Simulation summary

At the PBE0-D3(BJ)/SMD//B3LYP-D4 level, the aqueous cleavage of the Si-N bond of Si(NH2)3-NH2 (a cluster model of silicon nitride) by H2O2 (keeping its O-O bond) (3 additional explicit water molecules, 1 M etchant, associative mechanism) (remark: this method missed its lab check) shows a Gibbs free energy of the reactant complex relative to the separated reactants at 25 °C of -1.1 kJ mol⁻¹, a Gibbs energy of activation Δ‡G for TS1 measured from the isolated reactants (formation of the Si-O bond, 25 °C) of 49.6 kJ mol⁻¹, a Gibbs free energy of the intermediate (adduct) relative to the separated reactants at 25 °C of -10.0 kJ mol⁻¹, a ΔG‡(TS2) with respect to the separated reactants for Si–N bond scission at 25 °C of 4.9 kJ mol⁻¹ and a Gibbs free energy change from the separated reactants to the product complex at 25 °C of -56.2 kJ mol⁻¹.
According to HSE06 on r²SCAN geometries, an O atom (bonded to 1 In, 1 Ga and 2 Zn at 1.92 to 2.36 Å) in amorphous phase of InGaZnO₄ (270 K/ps quench) (quenched structure 7, no defects) (remark: such values missed their lab check; a learned potential made the glass) has a ¹⁷O NMR quadrupolar coupling parameter C_Q of 3.71 MHz.
At the ωB97X-V level, the gas-phase reaction MoOF4 + Si(NH2)4 → Mo(NHSi(NH2)3)(OH)F4 (second reactant: a molecular model of an amino group; surface modeled: silicon nitride) (remark: a species has a lower, rearranged form) shows a product H-N distance for the bond that was broken of 2.61 Å, a MBO of the broken H–N bond in the product of 0.00, a length of the newly formed Mo–N bond in the product of 1.93 Å, a Mayer bond order of the new Mo-N bond in the product of 1.20, a length of the newly formed H–O bond in the product of 1.05 Å and a Mayer bond order of the new H-O bond in the product of 0.76.
At the LAK on r²SCAN geometries level, a Zn atom (neighbours O at 1.88, 1.89 and 1.93 Å; nearest metal Ga at 2.77 Å; 2.05 Å from the defect) at an O vacancy (charge +2; the missing O was bonded to 1 In and 3 Zn; nearest metals Zn at 1.9 Å, Zn at 2.1 Å, In at 2.2 Å, Zn at 2.5 Å and Zn at 3.6 Å) in amorphous 1:1:4 indium-gallium-zinc oxide (remark: such values missed their lab check; a learned potential made the glass) shows a nuclear quadrupole coupling constant C_Q of ⁶⁷Zn of 52.6 MHz and a quadrupolar asymmetry of 0.18.
At the PBE0-D3(BJ) level, the gas-phase reaction IrF5 + SiH4 → IrHF4 + SiH3F shows a transition-state imaginary wavenumber (magnitude) of 170 cm^-1, a RTS(Si-H) for bond breaking of 1.772 Å, a RTS(Ir-F) for bond breaking of 1.970 Å, a d(Ir-H) of the forming bond in the transition state of 1.666 Å and a d(F-Si) of the forming bond in the transition state of 2.047 Å.
At the LAK + Landauer transport level, S at the asymmetric 52.2° grain boundary (3 -4 0)/(2 -11 10) (Σ75) in bcc Mo (lowest arrangement found, 5.37 solute atoms per nm²) (remark: the same calculation in r2SCAN missed its lab check on pure metals' clean boundaries; the solute changed the boundary's structure; a lower structure may exist) shows an excess specific resistance relative to the clean boundary of 0.308 fΩ m², an area-specific resistance of 1.31 fΩ m², a mean reflection coefficient for electrons arriving from the (3 -4 0) grain of 60.1 %, a mean reflection coefficient for electrons arriving from the (2 -11 10) grain of 59.4 % and a Landauer conductance per unit cross-sectional area of 0.4573 ×10¹⁵ S/m².
According to r²SCAN, silicon-doped wurtzite Al₀.₇₅Sc₀.₂₅N (6.25% of the cation sites) with 2.08% compensating cation vacancies ((0001)-oriented film at -3% biaxial strain, single Al₃₂Sc₁₂Si₃N₄₈ special quasirandom structure) (remark: not checked against measurements) has a longitudinal acoustic velocity along c (open circuit) of 9.85 km/s.
According to r²SCAN, a vacancy on the Si sublattice in 4H-SiC (hexagonal Si site, spin moment 2 μB in charge state 0 and 3 μB in charge state -1, metastable in charge state 0) (remark: may be a broken-symmetry spin state; such energies were too low in their lab check) has a vertical optical emission energy, conduction band to defect, charge 0 before capture of 1.54 eV, an E_opt (vertical), electron photoionization to the conduction band from charge -1 of 1.98 eV, a classical (Franck-Condon) emission energy for radiative hole capture at charge -1 of 0.63 eV and a vertical valence-band-to-defect transition energy, initial charge 0 of 1.06 eV.
At the r²SCAN-D4//ωB97X-D3(BJ) level, gaseous Ru(dmae)⁺ (triplet, cation of: (2-dimethylaminoethoxo)ruthenium) (remark: the singlet is spin-contaminated, so the true gap is probably about twice this) shows a singlet–triplet splitting ΔEST (singlet minus triplet, no ZPE) of 0.26 eV.
According to optB88-vdW//r²SCAN+rVV10, the reaction [CH3O3S]* + HfCl4 → Cl* + [CH3O3S]HfCl3* at a full inhibitor layer of methanesulfonic acid (bound by MeSO3H → CH3SO3* + ½ H2; 6.1 per nm²) on pristine W(110) (1.48 nm² supercell) (remark: not checked against measurements; a product has no bond to the surface, and might desorb) has an E(adsorbed products) − E(separated reactants) of -0.38 eV.
According to r²SCAN, a Si dangling bond (backed by three Si, a model of the Pb1 centre) with added NH2 near the interface of Si(001) surface covered with SiO₂ (at a depth of 0.7 Å in the Si from interface 2) (remark: one site in one model; shallow levels aren't counted; a lower structure may be missing) has an equilibrium charge state for any Fermi level position in the Si gap of 0.00 e.
At the r²SCAN + Boltzmann transport with a constant mean free path level, LiPtIn₂ (Fm-3m, #225) (r2SCAN-relaxed structure) (remark: this method missed its lab check) shows an ordinary Hall coefficient for ωcτ ≪ 1 at 295 K (RH < 0 for electrons) of 2.42 ×10⁻¹⁰ m³/C.
According to rev-vdW-DF2//r²SCAN+rVV10, the ligand transfer F* + Hacac → acac* + HF, which hands acac to the added Zr atom (originally bonded to 6 F) on β-ZrF4(100) with one added ZrF4 unit (1.54 nm² cell) (remark: not checked against measurements) has a ΔE_ads before reaction (negative if bound) of -1.29 eV and an overall reaction energy for the lowest-energy surface structure found, separated reactants to separated products of -0.71 eV.
According to rev-vdW-DF2, the reaction Ir(cyclo[CCH2CH2CHCHCH2CH2CH])(EtCp)* → Ir(EtCp)* + cyclo[CCH2CH2CHCHCH2CH2CH]* on Ir(211) (remark: this method puts whole depositions too far uphill) has a ΔEr (each adsorbed species calculated separately) of -0.47 eV.
According to scalar-relativistic r²SCAN, the Ga–Se pair (neutral atoms, isolated) (lowest-energy electronic state found) has a highest occupied one-electron energy level at an internuclear separation of 0.25 Å of -1.48 eV, a highest occupied one-electron energy level at an internuclear separation of 0.3 Å of -1.86 eV, a highest occupied one-electron energy level at an internuclear separation of 0.35 Å of -2.69 eV, a highest occupied one-electron energy level at an internuclear separation of 0.4 Å of -4.12 eV, a highest occupied one-electron energy level at an internuclear separation of 0.45 Å of -4.21 eV and a highest occupied one-electron energy level at an internuclear separation of 0.5 Å of -3.10 eV.
At the transition-state theory on HSE06-D3(BJ)//r²SCAN+rVV10 level, the reaction O-H* + WCl5 → O-WCl4* + HCl at a full inhibitor layer of acetic acid (bound by AcOH + OH* → C2H3O2* + H2O; 3.4 per nm²) on amorphous SiO₂ surface with an OH density of 4.1 nm⁻² (1.45 nm² periodic slab, gas held at 10 Pa) (remark: not checked against measurements; one patch of a glass that a learned potential made; the slab has a lower form; with estimated vibrations) shows a log10 of the first-order rate constant for reaction of the adsorbed species, in s⁻¹, at 400 °C of -7.5.
At the transition-state theory on HSE06-D3(BJ)//r²SCAN+rVV10 level, the reaction MoCl5 → MoCl4* + Cl* at a full inhibitor layer of methanesulfonic acid (bound by MeSO3H + OH* → CH3SO3* + H2O; 3.6 per nm²), less one molecule per cell, on amorphous Al₂O₃ surface with an OH density of 7.2 nm⁻² (1.11 nm² periodic slab, gas held at 10 Pa) (remark: not checked against measurements; an unconfirmed saddle; one patch of a glass that a learned potential made; the product can fall back, so it assumes a further step that takes 1 s; the slab has a lower form; with estimated vibrations) shows a base-10 logarithm of the per-site net rate in s⁻¹ at 250 °C, assuming no competing reactions of 2.5, a base-10 logarithm of the per-site net rate in s⁻¹ at 400 °C, assuming no competing reactions of -1.1 and a base-10 logarithm of the per-site net rate in s⁻¹ at 550 °C, assuming no competing reactions of -3.4.
At the r²SCAN+rVV10 level, a free-standing (011) film of 8 cation layers cut from polar orthorhombic (Pca21) Hf0.5Zr0.5O2 (polar axis c, Hf and Zr in alternate planes, 1×2 cell, with 3 × (F⁻ added on the positive face and O replaced by F on the negative face) per 75 Å² cell) (remark: not checked against measurements) shows a bulk-normalized polar displacement at the slab center (component along the bulk polarization) of 151 %, a magnitude of the cation off-centring relative to the anions, parallel to the surface, at the centre of the film of 0.306 Å and a u_cation − u_anion at the slab center, projected on the normal pointing to the positive face of 0.312 Å.
According to rev-vdW-DF2, the reaction Al(CH3)3* → Al(CH3)2* + CH3* on Al/Ni-terminated NiAl(110) precovered with 0.6 iPr-amd per nm² (1.64 nm² cell, iPr-amd: N,N'-diisopropylacetamidinate) (remark: this method missed its lab check on clean surfaces' barriers) has a forward activation barrier from the adsorbed reactant of 0.14 eV and a transition-state level on the energy profile, with the gas-phase reactant as zero of -0.82 eV.
At the r²SCAN-D4//ωB97X-D3(BJ) level, the gas-phase ligand exchange Mo(N(CH3)2)4 + Al(CH3)2Cl → Mo(N(CH3)2)3Cl + Al(N(CH3)2)(CH3)2 (remark: not checked against measurements) shows a ΔH_rxn at 298 K of 8.6 kJ mol⁻¹.
According to HSE, (NO)_Se in free-standing monolayer 2H-MoSe₂ (remark: the same atoms are lower as another defect; such values missed their lab check) has a (1+/0) donor level above the valence band of 0.14 eV, a donor ionization energy (1+/0) of 1.84 eV, a (+1/0) transition level referenced to vacuum of -5.58 eV, an acceptor ionization energy (0/1−) of 1.17 eV, a (0/1−) acceptor level below the conduction band of 0.81 eV and a (0/-1) transition level referenced to vacuum of -4.56 eV.
At the r²SCAN with HSE06 band edges level, Ce substituting for Ti in rutile (TiO₂) (remark: a further charge may be stable; not checked against measurements) shows a highest thermodynamically stable charge state of 2 e and a minimum stable charge state of 0.00 e.
According to r²SCAN-D4/SMD//B3LYP-D4, the aqueous cleavage of the Si-F bond of Si(SiH3)3-F (a cluster model of silicon after a halogen's etch) by water (helped by NH4⁺) (extra explicit waters: 3, etchant: 1 M, mechanism: associative, path: alternative to the lowest found) (remark: this method missed its lab check) has a Gibbs free energy of activation ΔG‡ at 25 °C for the greatest climb from the reactants or any previously reached minimum of 73.0 kJ mol⁻¹.
According to r²SCAN, an isolated [2-1-10] nanowire with a diameter of 1.23 nm, made of Os (P6₃/mmc, #194) (periodic cell containing 23 atoms) has a fractional coordination loss 1 − ⟨Z⟩/Z_bulk of the ideal cut (neighbors within 3.21 Å) of 20 % and a proportion of under-coordinated atoms in the unrelaxed, as-cut geometry of 61 %.